Simulation summary

Task: estimate the PBEsol result for V2MoRu (Fm-3m).
Answer: V/N 14 Å^3/atom

Task: estimate the PBEsol result for the (11-20) face of CoAg (P-6m2) (5.3 Å film).
Answer: mean distance to the closest neighbouring atom 2.405 Å, distance between the top and bottom atomic planes of the slab 4.282 Å and shortest interatomic distance d_min 2.194 Å

Q: What does HSEsol give for ordered Al0.5Ga1.5NP (Pm) (remark: doubtful: it includes the strain energy of another functional's geometry)?
A: The mixing enthalpy with respect to Pmn21 Ga2NP and Pmn21 Al2NP is -31.81 meV/atom.

Q: What does PBE+D3(BJ) give for a neutral Cu interstitial in GaAl2P2As (P3m1) (24-atom cell) (remark: doubtful)?
A: The total spin magnetic moment of the cell is 0.188 μ_B and the maximum spin magnetic moment on a single atom is 0.031 μ_B.